LiCr(CO3)2 [R-3, #148] | r²SCAN+U | thermal-conductivity-weighted median phonon mean free path Λ50 at 300 K (Boltzmann transport, r2SCAN with Hubbard U): 23.5 nm | four-phonon contribution to the total scattering rate of heat-carrying phonons at 300 K (BTE, r2SCAN+U): 13.5 %